DFT results

| Formula | Case | Method | Remark | Isotropic hyperfine interaction constant of the ¹⁷O nucleus [MHz] | ¹⁷O hyperfine principal value (smallest in magnitude) [MHz] | ¹⁷O hyperfine tensor eigenvalue of second-largest magnitude [MHz] | Largest-magnitude principal value of the ¹⁷O hyperfine tensor [MHz] |
|---|---|---|---|---|---|---|---|
| amorphous InGaZnO4 of low density (5.53 g/cm³) | O atom (neighbours Ga at 1.89 Å (which has 4 O), Zn at 2.07 Å (5 O), In at 2.18 Å (5 O), In at 2.34 Å (6 O); H at 2.25 Å; 2.25 Å from the defect) at interstitial H (charge 0; as H on metal; nearest metals Zn at 1.8 Å, In at 2.4 Å, Zn at 2.5 Å, In at 2.9 Å and Ga at 3.2 Å) | LAK on r²SCAN geometries | a learned potential made the glass; this form is never the stable one in HSE06 | -54.3 | -41.4 | -41.7 | -79.8 |